DFT results

indium arsenate in P3$_{1}$21, trigonal, (0001) plane strained biaxially by +2.4%
functional: HSE06@PBE
calculated direct gap E$_{g}$,dir: 4.285 eV